Relaxed structures from a DFT study of interstitial B at the coincidence interface of Si-terminated NiSi2(111) with O-terminated α-quartz SiO2(0001)

They can include metastable forms and reference structures, such as a clean host or a free molecule. Learned potentials proposed many of the starting structures, and made any amorphous part.

A periodic cell (1 B, 32 Ni and 64 Si atoms), relaxed in r2SCAN:
97
Lattice="10.7722 0 0 0 10.7722 0 0 0 10.7722" pbc="T T T"
Ni 4.2 0.011 0.017
B 6.098 0.018 0.012
Ni 10.675 0.017 0.014
Ni 2.546 2.78 0.015
Ni 8.079 2.775 0.016
Ni 5.314 5.404 0.017
Ni 10.687 5.404 0.016
Ni 2.547 8.031 0.016
Ni 8.079 8.035 0.017
Si 1.238 1.372 1.373
Si 6.777 1.386 1.385
Si 9.369 1.382 1.38
Si 1.248 4.091 1.376
Si 3.97 4.062 1.361
Si 6.683 4.069 1.356
Si 9.375 4.079 1.378
Si 1.249 6.717 1.375
Si 3.97 6.743 1.362
Si 6.684 6.737 1.357
Si 9.373 6.728 1.378
Si 1.237 9.435 1.373
Si 6.775 9.42 1.386
Si 9.369 9.425 1.38
Si 3.842 1.516 1.524
Si 3.842 9.286 1.529
Ni 5.358 2.712 2.715
Ni 10.702 2.734 2.732
Ni 2.641 5.402 2.715
Ni 8.017 5.401 2.718
Ni 5.359 8.089 2.718
Ni 10.702 8.071 2.732
Ni 2.538 0.016 2.788
Ni 8.078 0.017 2.771
Si 1.244 1.379 4.092
Si 3.966 1.362 4.066
Si 6.683 1.356 4.068
Si 9.372 1.379 4.076
Si 1.29 4.064 4.063
Si 3.992 4.063 4.061
Si 6.678 4.055 4.056
Si 9.353 4.065 4.064
Si 1.29 6.741 4.062
Si 3.992 6.739 4.063
Si 6.679 6.747 4.057
Si 9.353 6.739 4.064
Si 1.244 9.426 4.092
Si 3.966 9.443 4.067
Si 6.683 9.449 4.069
Si 9.371 9.426 4.075
Ni 5.311 0.017 5.402
Ni 10.679 0.016 5.401
Ni 2.639 2.721 5.402
Ni 8.017 2.718 5.403
Ni 5.334 5.4 5.401
Ni 10.705 5.402 5.402
Ni 2.639 8.084 5.402
Ni 8.018 8.085 5.401
Si 1.243 1.378 6.71
Si 3.968 1.364 6.738
Si 6.681 1.355 6.736
Si 9.373 1.38 6.726
Si 1.29 4.067 6.742
Si 3.992 4.061 6.743
Si 6.677 4.058 6.748
Si 9.352 4.064 6.741
Si 1.289 6.739 6.742
Si 3.992 6.742 6.741
Si 6.678 6.745 6.746
Si 9.353 6.741 6.741
Si 1.243 9.426 6.711
Si 3.967 9.44 6.736
Si 6.682 9.45 6.733
Si 9.372 9.424 6.726
Ni 2.537 0.017 8.013
Ni 8.078 0.016 8.029
Ni 5.356 2.713 8.09
Ni 10.701 2.734 8.072
Ni 2.641 5.403 8.089
Ni 8.015 5.403 8.086
Ni 5.359 8.089 8.086
Ni 10.7 8.072 8.072
Si 3.84 1.513 9.28
Si 3.842 9.29 9.274
Si 1.239 1.373 9.43
Si 6.781 1.39 9.416
Si 9.368 1.38 9.422
Si 1.248 4.089 9.428
Si 3.971 4.066 9.444
Si 6.681 4.067 9.449
Si 9.374 4.081 9.426
Si 1.249 6.719 9.429
Si 3.97 6.74 9.443
Si 6.683 6.74 9.449
Si 9.372 6.726 9.427
Si 1.237 9.433 9.429
Si 6.778 9.416 9.415
Si 9.368 9.426 9.423

A periodic cell (32 Ni and 64 Si atoms), relaxed in r2SCAN:
96
Lattice="10.7722 0 0 0 10.7722 0 0 0 10.7722" pbc="T T T"
Ni 5.308 0.016 0.016
Ni 10.693 0.016 0.016
Ni 2.614 2.709 0.016
Ni 8 2.71 0.016
Ni 5.307 5.402 0.016
Ni 10.693 5.402 0.016
Ni 2.614 8.096 0.016
Ni 8 8.095 0.016
Si 1.267 1.362 1.362
Si 3.961 1.364 1.362
Si 6.654 1.362 1.362
Si 9.347 1.364 1.362
Si 1.268 4.057 1.362
Si 3.96 4.055 1.362
Si 6.654 4.057 1.362
Si 9.347 4.055 1.362
Si 1.267 6.748 1.362
Si 6.653 6.748 1.362
Si 3.961 6.75 1.362
Si 9.347 6.75 1.362
Si 1.268 9.443 1.362
Si 3.961 9.441 1.362
Si 6.654 9.443 1.362
Si 9.346 9.441 1.362
Ni 2.614 0.016 2.709
Ni 8 0.016 2.709
Ni 5.307 2.709 2.709
Ni 10.693 2.709 2.709
Ni 2.614 5.402 2.709
Ni 8 5.402 2.709
Ni 5.307 8.095 2.709
Ni 10.693 8.095 2.709
Si 1.268 1.364 4.055
Si 3.96 1.362 4.055
Si 6.654 1.364 4.056
Si 9.346 1.362 4.055
Si 1.267 4.055 4.055
Si 3.961 4.057 4.055
Si 6.653 4.055 4.055
Si 9.347 4.057 4.056
Si 3.96 6.748 4.055
Si 9.346 6.748 4.055
Si 1.268 6.75 4.056
Si 6.654 6.75 4.056
Si 1.267 9.441 4.055
Si 3.961 9.443 4.055
Si 6.653 9.441 4.055
Si 9.347 9.443 4.056
Ni 5.307 0.016 5.402
Ni 10.693 0.016 5.402
Ni 2.614 2.709 5.402
Ni 8 2.709 5.402
Ni 5.307 5.402 5.402
Ni 10.693 5.402 5.402
Ni 2.614 8.095 5.402
Ni 8 8.095 5.402
Si 1.267 1.362 6.748
Si 3.961 1.364 6.748
Si 6.653 1.362 6.748
Si 9.347 1.364 6.748
Si 1.268 4.057 6.748
Si 3.96 4.055 6.748
Si 6.654 4.057 6.748
Si 9.346 4.055 6.748
Si 1.267 6.748 6.748
Si 6.653 6.748 6.748
Si 3.961 6.75 6.748
Si 9.347 6.75 6.748
Si 1.268 9.443 6.749
Si 3.96 9.441 6.748
Si 6.654 9.443 6.748
Si 9.346 9.441 6.748
Ni 2.614 0.016 8.095
Ni 8 0.016 8.095
Ni 5.307 2.709 8.095
Ni 10.693 2.709 8.095
Ni 2.614 5.402 8.095
Ni 8 5.402 8.095
Ni 5.307 8.095 8.095
Ni 10.693 8.095 8.095
Si 1.268 1.364 9.442
Si 3.961 1.362 9.441
Si 6.654 1.364 9.441
Si 9.346 1.362 9.441
Si 1.267 4.055 9.441
Si 3.961 4.057 9.441
Si 6.653 4.055 9.441
Si 9.347 4.057 9.442
Si 3.96 6.748 9.441
Si 9.347 6.748 9.441
Si 1.268 6.75 9.442
Si 6.654 6.75 9.442
Si 1.267 9.441 9.441
Si 3.961 9.443 9.442
Si 6.654 9.441 9.441
Si 9.347 9.443 9.441

A periodic cell (1 B, 37 Ni, 48 O and 94 Si atoms), relaxed in r2SCAN with the first 33 atoms held:
180
Lattice="9.52 3.2978 0 -7.616 6.5957 0 -0.1953 -0.3357 27.5296" pbc="T T T"
Si -4.753 6.442 22.61
Si -0.022 7.899 22.603
Si -1.244 3.285 22.786
Si 3.394 4.51 22.949
O 3.27 1.289 23.214
O 0.032 6.485 23.381
O -1.68 4.636 23.582
O -0.311 2.35 23.738
O 7.643 2.522 23.679
O -5.038 5.407 23.823
O 2.839 5.8 23.769
O 3.867 3.497 24.172
Si -0.934 5.776 24.534
Si 3.783 1.877 24.675
Si 0.15 2.378 25.323
Si 2.154 5.787 25.291
Si 0.15 8.963 25.319
Si -5.512 5.615 25.396
Si 5.957 5.669 25.535
Ni -1.815 7.686 25.906
Ni 2.075 1.288 26.141
Ni 4.016 4.518 26.146
Ni 0.282 4.607 26.116
Ni 2.062 7.893 26.2
Ni -1.741 1.216 26.251
Ni -3.65 4.499 26.314
Si 5.871 3.309 26.742
Si 0.188 0.184 26.756
Si 2.116 3.443 26.841
Si -1.652 3.479 26.819
Si -3.659 6.703 26.821
Si 3.953 6.721 26.774
Si 0.157 6.785 26.802
Si -1.564 8.146 0.72
Si 4.177 4.836 0.841
Si 0.402 4.902 0.843
Si -1.534 1.602 0.922
Si 2.279 1.609 0.855
Si 2.268 8.2 0.893
Si -3.395 4.921 0.96
Ni 6.081 3.748 1.627
Ni 4.191 7.057 1.626
Ni 0.373 0.512 1.686
Ni -1.492 3.799 1.712
Ni 2.28 3.797 1.714
Ni -3.443 7.113 1.702
Ni 0.347 7.105 1.665
Si 0.389 2.696 2.436
Si 4.178 2.695 2.415
Si -5.349 5.982 2.388
Si -1.532 6.009 2.418
Si 2.261 6.005 2.385
Si 6.098 5.971 2.382
Si 0.368 9.294 2.391
Si 6.06 3.804 3.941
Si 4.164 7.097 3.949
Si 0.352 0.517 3.993
Si -1.533 3.819 4.004
Si 2.266 3.805 3.997
Si -3.452 7.105 3.987
Si 0.356 7.115 3.965
Ni 4.169 2.707 4.742
Ni 7.961 2.719 4.718
Ni -5.361 5.987 4.725
Ni 2.258 6.022 4.718
Ni 6.065 6.008 4.714
Ni 0.361 2.712 4.775
Ni -1.544 6.02 4.751
Si -1.576 1.624 5.504
Si 2.266 1.577 5.505
Si -3.458 4.905 5.505
Si 0.379 4.934 5.511
Si 4.157 4.918 5.469
Si -1.547 8.216 5.513
Si 2.25 8.21 5.496
Si 7.925 2.75 7.049
Si 0.34 2.722 7.088
Si 4.137 2.683 7.055
Si -5.379 5.9 7.149
Si -1.529 6.049 7.076
Si 2.338 6.079 7.124
Si 5.957 6.081 7.124
Ni 4.146 4.829 7.722
Ni -1.6 1.646 7.788
Ni 2.235 1.579 7.785
Ni 0.384 4.947 7.791
Ni -3.388 4.976 7.78
Ni -1.57 8.24 7.822
Ni 2.15 8.261 7.76
Si 0.31 0.51 8.547
Si -1.557 3.834 8.514
Si 2.265 3.804 8.532
Si 6.026 3.847 8.583
Si -3.468 7.123 8.582
Si 0.342 7.152 8.595
Ni 4.121 7.117 8.841
Si 4.1 5.117 10.044
Si -1.589 1.593 10.119
Si 2.249 1.628 10.122
Si -3.673 4.789 10.142
Si 0.326 4.955 10.109
Si 2.392 8.134 10.148
Si -1.617 8.301 10.178
Ni -1.593 3.826 10.749
Ni 0.364 0.511 10.79
Ni 2.219 3.878 10.776
Ni 5.944 3.909 10.85
Ni -3.495 7.067 10.851
Ni 0.336 7.274 10.862
Si 0.366 2.71 11.53
Si -1.571 6.052 11.456
Ni 4.119 7.124 11.489
Si 4.051 2.652 11.572
Si 7.91 2.905 11.702
Si -5.41 6.073 11.667
Si -3.382 2.737 11.763
Si 2.042 5.951 11.849
Ni 3.976 4.837 12.481
B 0.185 6.295 12.573
Si -1.335 3.194 13.078
Si 8.098 4.12 13.765
Si 4.054 6.681 13.751
Si 3.641 3.108 13.887
Si -0.677 5.315 14.04
O -0.141 0.153 14.547
O 2.916 7.587 14.518
O 2.153 3 14.583
O 4.577 2.067 14.73
O -1.854 6.251 14.662
O 6.841 4.259 14.827
O 5.29 6.565 14.834
O 0.376 4.965 15.226
Si 2.175 8.73 15.411
Si -2.62 7.336 15.574
Si 6.164 5.476 15.681
Si 1.399 3.842 15.753
O 0.801 8.136 16.018
O -3.919 6.576 16.143
O -2.159 3.033 16.358
O 2.528 4.668 16.557
O -6.394 5.884 16.626
O 0.505 2.827 16.657
O 5.188 4.744 16.734
O -1.687 7.82 16.796
Si -4.958 6.168 17.299
Si -0.189 8.153 17.294
Si -0.92 3.138 17.398
Si 3.8 4.607 17.547
O 7.418 2.984 18.049
O -0.832 4.627 17.999
O -4.484 4.825 18.091
O 2.512 0.8 18.326
O 3.746 3.183 18.284
O 0.296 7.012 18.325
O -1.18 2.092 18.579
O 3.703 5.839 18.567
Si -0.315 5.72 19.07
Si 3.037 2.05 19.192
Si 7.836 4.008 19.226
Si 4.353 7.166 19.215
O 1.732 2.649 19.931
O -1.621 6.155 19.906
O 3.155 7.983 19.895
O 0.89 5.139 19.985
O -0.444 0.131 20.056
O 4.188 1.555 20.198
O 6.567 4.3 20.197
O -4.061 3.393 20.294
Si 1.115 3.803 20.879
Si -2.474 7.069 20.914
Si 2.33 8.954 20.869
Si 5.897 5.405 21.18
O -0.363 3.476 21.441
O -3.46 6.045 21.712
O -6.12 6.495 21.749
O 1.295 8.025 21.689
O -1.423 7.941 21.793
O 4.6 4.797 21.931
O 2.141 3.969 22.104
O -2.595 2.54 22.336

A periodic cell (1 B, 37 Ni, 48 O and 94 Si atoms), relaxed in r2SCAN with the first 33 atoms held:
180
Lattice="9.52 3.2978 0 -7.616 6.5957 0 -0.1953 -0.3357 27.5296" pbc="T T T"
Si -4.753 6.442 22.61
Si -0.022 7.899 22.603
Si -1.244 3.285 22.786
Si 3.394 4.51 22.949
O 3.27 1.289 23.214
O 0.032 6.485 23.381
O -1.68 4.636 23.582
O -0.311 2.35 23.738
O 7.643 2.522 23.679
O -5.038 5.407 23.823
O 2.839 5.8 23.769
O 3.867 3.497 24.172
Si -0.934 5.776 24.534
Si 3.783 1.877 24.675
Si 0.15 2.378 25.323
Si 2.154 5.787 25.291
Si 0.15 8.963 25.319
Si -5.512 5.615 25.396
Si 5.957 5.669 25.535
Ni -1.815 7.686 25.906
Ni 2.075 1.288 26.141
Ni 4.016 4.518 26.146
Ni 0.282 4.607 26.116
Ni 2.062 7.893 26.2
Ni -1.741 1.216 26.251
Ni -3.65 4.499 26.314
Si 5.871 3.309 26.742
Si 0.188 0.184 26.756
Si 2.116 3.443 26.841
Si -1.652 3.479 26.819
Si -3.659 6.703 26.821
Si 3.953 6.721 26.774
Si 0.157 6.785 26.802
Si -1.542 8.127 0.72
Si 4.202 4.814 0.842
Si 0.428 4.881 0.844
Si -1.503 1.574 0.924
Si 2.305 1.586 0.858
Si 2.297 8.177 0.894
Si -3.365 4.893 0.962
Ni 6.11 3.721 1.629
Ni 4.222 7.03 1.635
Ni 0.406 0.485 1.698
Ni -1.46 3.767 1.714
Ni 2.31 3.773 1.717
Ni -3.411 7.082 1.707
Ni 0.378 7.082 1.669
Si 0.424 2.667 2.446
Si 4.208 2.664 2.419
Si 6.132 5.94 2.389
Si -5.315 5.952 2.4
Si -1.495 5.978 2.423
Si 2.292 5.977 2.396
Si 0.4 9.265 2.4
Si 6.109 3.755 3.947
Si 0.405 0.47 4.006
Si -1.476 3.767 4.009
Si 2.318 3.761 4.002
Si -3.398 7.052 3.995
Si 0.407 7.073 3.969
Si 4.215 7.051 3.961
Ni 4.219 2.651 4.746
Ni -5.307 5.937 4.743
Ni 2.306 5.978 4.736
Ni 6.121 5.954 4.723
Ni 0.395 9.272 4.733
Ni 0.425 2.664 4.788
Ni -1.48 5.964 4.756
Si 2.325 1.522 5.532
Si -1.511 1.578 5.519
Si -3.393 4.851 5.51
Si 0.44 4.877 5.543
Si 4.211 4.862 5.468
Si -1.493 8.156 5.516
Si 2.302 8.163 5.512
Si 4.216 2.596 7.065
Si 0.429 2.653 7.107
Si -1.437 5.968 7.085
Si 2.409 6.015 7.147
Si 6.038 6.004 7.138
Si 0.382 9.274 7.066
Si -5.296 5.823 7.172
Ni 4.215 4.74 7.708
Ni 2.321 1.505 7.819
Ni -1.504 1.579 7.799
Ni -3.292 4.897 7.779
Ni 0.466 4.869 7.843
Ni -1.49 8.144 7.822
Ni 2.22 8.201 7.779
Si 0.399 0.441 8.586
Si 2.341 3.731 8.587
Si -1.463 3.763 8.553
Si 6.112 3.757 8.551
Si -3.371 7.03 8.612
Si 0.422 7.07 8.612
Ni 4.218 7.043 8.783
Si 4.197 5.024 9.988
Si -1.449 1.484 10.133
Si -3.501 4.715 10.133
Si 2.379 1.542 10.161
Si 0.441 4.916 10.217
Si 2.493 8.036 10.164
Si -1.46 8.158 10.219
Ni 0.497 0.423 10.842
Ni -1.471 3.717 10.785
Ni 2.315 3.795 10.841
Ni 6.093 3.777 10.779
Ni -3.342 6.933 10.881
Ni 0.466 7.151 10.857
Ni 4.279 7.026 11.352
Si 4.2 2.499 11.553
Si 0.459 2.632 11.587
Si 8.033 2.782 11.748
Si 6.228 5.897 11.698
Si -5.274 5.963 11.661
Si -1.373 5.952 11.658
Si 2.209 5.974 11.907
Ni 4.279 4.639 12.28
Si -1.367 3.104 13.069
Si 4.283 6.343 13.632
B 2.443 6.914 13.725
Si 3.781 3.088 13.824
Si 8.008 4.144 13.765
Si -0.94 5.264 13.92
O 1.742 7.803 14.413
O 2.306 3.081 14.542
O -0.241 0.461 14.741
O 4.663 2.055 14.733
O 0.495 5.043 14.701
O 6.729 4.227 14.812
O 5.377 6.564 14.831
O -1.768 6.252 14.893
Si 1.401 3.985 15.543
Si 1.811 8.971 15.553
Si 6.133 5.436 15.719
Si -2.671 7.349 15.654
O -4.02 6.573 16.058
O -2.209 2.985 16.42
O 0.448 3.011 16.43
O 0.499 8.69 16.411
O 2.417 4.839 16.477
O -6.413 5.704 16.488
O 5.087 4.747 16.736
O -1.925 7.847 16.998
Si -5.045 6.161 17.224
Si -0.894 2.958 17.352
Si 3.664 4.694 17.512
Si -0.437 8.115 17.567
O -4.548 4.884 18.105
O 0.176 6.717 18.1
O 2.388 0.846 18.192
O -1.017 1.594 18.206
O 3.547 3.265 18.238
O -0.889 4.264 18.286
O 3.617 5.92 18.551
O 7.121 2.63 18.728
Si 2.976 2.036 19.119
Si -0.339 5.55 19.093
Si 4.173 7.287 19.209
Si 7.754 3.99 19.329
O 2.919 8.184 19.694
O -1.589 6.128 19.923
O 4.195 1.502 20.036
O 1.707 2.566 19.973
O 6.515 4.753 20.022
O 0.933 5.103 19.996
O -0.62 0.322 20.391
O -4.39 3.604 20.459
Si 1.126 3.759 20.894
Si -2.468 7.086 20.872
Si 2.247 9.03 20.896
Si 5.789 5.607 21.186
O -0.365 3.462 21.438
O -3.452 6.091 21.702
O -6.101 6.461 21.73
O 1.312 7.99 21.704
O -1.417 7.965 21.758
O 4.601 4.796 21.929
O 2.149 3.937 22.115
O -2.649 2.645 22.325

A periodic cell (1 B, 37 Ni, 48 O and 94 Si atoms), relaxed in r2SCAN with the first 33 atoms held:
180
Lattice="9.52 3.2978 0 -7.616 6.5957 0 -0.1953 -0.3357 27.5296" pbc="T T T"
Si -4.753 6.442 22.61
Si -0.022 7.899 22.603
Si -1.244 3.285 22.786
Si 3.394 4.51 22.949
O 3.27 1.289 23.214
O 0.032 6.485 23.381
O -1.68 4.636 23.582
O -0.311 2.35 23.738
O 7.643 2.522 23.679
O -5.038 5.407 23.823
O 2.839 5.8 23.769
O 3.867 3.497 24.172
Si -0.934 5.776 24.534
Si 3.783 1.877 24.675
Si 0.15 2.378 25.323
Si 2.154 5.787 25.291
Si 0.15 8.963 25.319
Si -5.512 5.615 25.396
Si 5.957 5.669 25.535
Ni -1.815 7.686 25.906
Ni 2.075 1.288 26.141
Ni 4.016 4.518 26.146
Ni 0.282 4.607 26.116
Ni 2.062 7.893 26.2
Ni -1.741 1.216 26.251
Ni -3.65 4.499 26.314
Si 5.871 3.309 26.742
Si 0.188 0.184 26.756
Si 2.116 3.443 26.841
Si -1.652 3.479 26.819
Si -3.659 6.703 26.821
Si 3.953 6.721 26.774
Si 0.157 6.785 26.802
Si -1.576 8.136 0.72
Si 4.162 4.825 0.843
Si 0.388 4.893 0.843
Si -1.551 1.588 0.924
Si 2.265 1.597 0.858
Si 2.252 8.188 0.893
Si -3.414 4.91 0.962
Ni 6.063 3.733 1.632
Ni 4.171 7.042 1.633
Ni 0.356 0.497 1.692
Ni -1.512 3.785 1.711
Ni 2.263 3.784 1.716
Ni -3.458 7.1 1.71
Ni 0.329 7.092 1.671
Si 0.368 2.682 2.436
Si 4.158 2.682 2.424
Si -5.367 5.966 2.395
Si -1.549 5.993 2.429
Si 2.24 5.99 2.398
Si 6.079 5.956 2.387
Si 0.349 9.277 2.4
Si 6.032 3.779 3.948
Si 0.323 0.493 3.999
Si -1.567 3.796 4.004
Si 2.235 3.785 4.001
Si -3.479 7.084 3.998
Si 0.324 7.092 3.97
Si 4.131 7.074 3.959
Ni -5.389 5.964 4.736
Ni 2.221 5.998 4.737
Ni 6.032 5.981 4.721
Ni 0.314 9.291 4.733
Ni 0.325 2.692 4.771
Ni 4.136 2.687 4.757
Ni -1.573 5.99 4.767
Si -1.606 1.6 5.509
Si 2.226 1.556 5.506
Si -3.49 4.875 5.519
Si 0.345 4.902 5.535
Si 4.122 4.897 5.488
Si -1.583 8.186 5.52
Si 2.219 8.185 5.507
Si 0.289 2.69 7.086
Si 4.09 2.652 7.072
Si 7.88 2.703 7.065
Si -1.573 6.003 7.093
Si 2.284 6.047 7.146
Si 5.914 6.037 7.134
Si -5.421 5.866 7.161
Ni 4.092 4.801 7.744
Ni -1.643 1.606 7.789
Ni 2.176 1.557 7.779
Ni -3.436 4.923 7.798
Ni 0.336 4.903 7.832
Ni -1.617 8.19 7.831
Ni 2.112 8.23 7.772
Si -1.598 3.788 8.538
Si 0.262 0.477 8.561
Si 2.21 3.77 8.575
Si 5.974 3.798 8.573
Si -3.529 7.082 8.559
Si 0.3 7.107 8.596
Ni 4.059 7.081 8.892
Si -1.65 1.502 10.125
Si 2.162 1.583 10.115
Si 4.018 5.063 10.075
Si -3.69 4.73 10.179
Si 0.264 4.942 10.181
Si 2.301 8.066 10.193
Si -1.667 8.219 10.213
Ni 0.295 0.448 10.808
Ni -1.627 3.717 10.765
Ni 2.154 3.812 10.829
Ni 5.881 3.825 10.819
Ni -3.605 7.019 10.808
Ni 0.265 7.18 10.838
Si 3.996 2.579 11.548
Si -1.71 5.982 11.456
Ni 4.064 7.043 11.505
Si 0.308 2.644 11.559
Si 7.841 2.793 11.716
Si -5.478 5.994 11.651
Si 6.077 5.908 11.761
Si 1.955 5.899 11.914
Ni 4.034 4.731 12.469
Si -1.476 3.026 13.084
Si -1.125 5.295 13.559
B 0.889 5.381 13.566
Si 4.03 6.644 13.735
Si 8.039 4.018 13.79
Si 3.87 3.001 13.917
O -0.17 0.094 14.548
O 4.926 1.919 14.54
O 2.943 7.576 14.552
O 1.39 5.082 14.772
O 5.261 6.496 14.818
O 2.534 2.771 14.861
O 6.846 4.202 14.919
O -1.57 6.124 14.889
Si 2.234 8.732 15.449
Si -2.431 7.295 15.581
Si 1.611 3.788 15.725
Si 6.072 5.401 15.709
O -3.791 6.583 16.062
O 0.253 3.045 16.193
O 0.922 8.118 16.165
O -2.376 3.006 16.514
O 5.018 4.602 16.64
O -6.282 5.99 16.579
O -1.623 7.887 16.846
O 2.372 4.417 16.984
Si -4.864 6.375 17.241
Si -0.964 3.2 17.276
Si -0.13 8.188 17.39
Si 3.796 4.671 17.697
O -0.815 4.672 17.913
O 2.631 1.195 18.013
O 7.482 3.036 18.111
O -4.421 5.172 18.249
O 3.804 6.133 18.345
O -0.923 2.094 18.445
O 0.272 7.042 18.451
O 3.92 3.478 18.766
Si -0.276 5.662 19.078
Si 3.137 2.134 19.229
Si 7.884 4.153 19.209
Si 4.321 7.398 19.198
O 3.014 8.142 19.762
O 0.961 5.01 19.899
O 1.791 2.519 20.036
O 6.555 4.607 20.026
O -1.543 5.971 20.024
O 4.234 1.341 20.078
O -0.547 0.279 20.231
O -4.245 3.554 20.386
Si 1.138 3.73 20.885
Si -2.428 6.964 20.925
Si 2.274 9.028 20.879
Si 5.837 5.534 21.155
O -0.351 3.454 21.44
O -6.107 6.487 21.74
O 1.3 8.028 21.691
O -3.439 6.012 21.765
O -1.413 7.924 21.763
O 4.602 4.803 21.917
O 2.137 3.968 22.119
O -2.62 2.598 22.308

A periodic cell (1 B, 37 Ni, 48 O and 94 Si atoms), relaxed in r2SCAN with the first 33 atoms held:
180
Lattice="9.52 3.2978 0 -7.616 6.5957 0 -0.1953 -0.3357 27.5296" pbc="T T T"
Si -4.753 6.442 22.61
Si -0.022 7.899 22.603
Si -1.244 3.285 22.786
Si 3.394 4.51 22.949
O 3.27 1.289 23.214
O 0.032 6.485 23.381
O -1.68 4.636 23.582
O -0.311 2.35 23.738
O 7.643 2.522 23.679
O -5.038 5.407 23.823
O 2.839 5.8 23.769
O 3.867 3.497 24.172
Si -0.934 5.776 24.534
Si 3.783 1.877 24.675
Si 0.15 2.378 25.323
Si 2.154 5.787 25.291
Si 0.15 8.963 25.319
Si -5.512 5.615 25.396
Si 5.957 5.669 25.535
Ni -1.815 7.686 25.906
Ni 2.075 1.288 26.141
Ni 4.016 4.518 26.146
Ni 0.282 4.607 26.116
Ni 2.062 7.893 26.2
Ni -1.741 1.216 26.251
Ni -3.65 4.499 26.314
Si 5.871 3.309 26.742
Si 0.188 0.184 26.756
Si 2.116 3.443 26.841
Si -1.652 3.479 26.819
Si -3.659 6.703 26.821
Si 3.953 6.721 26.774
Si 0.157 6.785 26.802
Si -1.555 8.128 0.722
Si 4.187 4.814 0.842
Si 0.415 4.88 0.845
Si -1.519 1.576 0.924
Si 2.289 1.585 0.857
Si 2.279 8.179 0.892
Si -3.381 4.893 0.961
Ni 6.093 3.725 1.633
Ni 4.202 7.031 1.628
Ni 0.386 0.485 1.701
Ni -1.478 3.77 1.716
Ni 2.294 3.769 1.725
Ni -3.43 7.081 1.702
Ni 0.36 7.081 1.671
Si 4.193 2.661 2.421
Si 6.11 5.946 2.392
Si -5.334 5.951 2.4
Si -1.516 5.98 2.428
Si 2.275 5.978 2.396
Si 0.379 9.266 2.404
Si 0.403 2.666 2.451
Si 6.077 3.761 3.949
Si 0.37 0.471 4.006
Si -1.507 3.772 4.01
Si 2.292 3.756 4.011
Si -3.428 7.047 3.99
Si 0.376 7.073 3.972
Si 4.182 7.052 3.953
Ni -5.339 5.932 4.741
Ni 2.278 5.976 4.737
Ni 6.083 5.969 4.727
Ni 0.355 9.274 4.738
Ni 4.196 2.638 4.753
Ni 0.388 2.665 4.793
Ni -1.513 5.969 4.765
Si 2.287 1.518 5.526
Si -1.555 1.583 5.516
Si -3.425 4.862 5.523
Si 0.406 4.881 5.544
Si 4.182 4.856 5.461
Si -1.522 8.154 5.543
Si 2.263 8.164 5.508
Si 4.179 2.565 7.074
Si 0.378 2.654 7.105
Si 7.941 2.691 7.069
Si -1.471 5.977 7.096
Si 5.97 6.022 7.144
Si -5.342 5.81 7.162
Si 2.384 6.021 7.15
Ni 4.173 4.698 7.7
Ni 2.271 1.486 7.81
Ni -1.57 1.595 7.794
Ni -3.32 4.925 7.805
Ni 0.428 4.874 7.835
Ni 2.155 8.215 7.777
Ni -1.519 8.142 7.876
Si 0.332 0.462 8.56
Si 2.29 3.709 8.553
Si -1.504 3.77 8.563
Si 6.074 3.757 8.574
Si -3.42 7.046 8.634
Ni 4.177 7.024 8.592
Si 0.391 7.067 8.663
Si 4.139 5.009 9.978
Si -1.526 1.506 10.136
Si 2.398 8.136 10.129
Si 2.303 1.537 10.159
Si -3.604 4.762 10.156
Si 0.352 4.903 10.192
Si -1.499 8.176 10.283
Ni 0.398 0.474 10.803
Ni -1.558 3.734 10.802
Ni 2.253 3.771 10.79
Ni 6.017 3.817 10.816
Ni -3.409 6.978 10.902
Ni 0.437 7.136 10.94
Ni 4.107 7.027 11.11
Si 4.133 2.577 11.529
Si 0.394 2.644 11.588
Si 2.195 5.913 11.723
Si -5.361 6.021 11.748
Si -1.454 5.953 11.678
Si 6.121 5.959 11.681
Si 7.996 2.789 11.771
Ni 4.076 4.75 12.392
Si -1.441 3.113 13.079
B -5.777 4.835 13.318
Si 4.785 6.487 13.579
Si 3.731 3.063 13.824
Si 7.973 4.145 13.802
Si -0.941 5.268 13.908
O 2.611 8.174 14.1
O 2.257 3.016 14.532
O 0.533 5.069 14.622
O 4.636 2.011 14.68
O -0.271 0.559 14.793
O 6.692 4.121 14.848
O -1.786 6.21 14.905
O 5.284 6.385 15.123
Si 2.068 9.007 15.375
Si 1.42 4.017 15.502
Si -2.594 7.38 15.665
Si 6.15 5.253 15.877
O 0.784 8.242 15.991
O -3.898 6.663 16.261
O 0.469 3.095 16.44
O 2.504 4.842 16.391
O -2.156 2.792 16.516
O -6.364 5.878 16.536
O 5.153 4.527 16.905
O -1.689 7.972 16.86
Si -4.987 6.152 17.319
Si -0.16 8.234 17.308
Si -0.854 3.161 17.381
Si 3.656 4.601 17.517
O -0.905 4.671 17.946
O 7.545 3.06 18.069
O -4.536 4.779 18.066
O 3.394 3.173 18.196
O 0.3 7.028 18.282
O 2.39 0.712 18.413
O -0.861 2.108 18.597
O 3.618 5.822 18.561
Si -0.317 5.729 19.024
Si 2.943 2.001 19.203
Si 7.918 4.116 19.238
Si 4.246 7.167 19.197
O 3.034 8.038 19.79
O 0.893 5.066 19.882
O -1.584 6.175 19.911
O 4.233 1.582 20.084
O 1.702 2.54 20.07
O 6.573 4.502 20.064
O -0.53 0.186 20.233
O -4.226 3.457 20.358
Si 1.101 3.795 20.879
Si -2.465 7.108 20.88
Si 2.299 8.953 20.885
Si 5.861 5.466 21.164
O -0.38 3.518 21.446
O -3.461 6.097 21.682
O -6.109 6.45 21.743
O 1.313 7.976 21.708
O -1.418 7.974 21.776
O 4.619 4.758 21.932
O 2.127 4.025 22.093
O -2.608 2.572 22.312
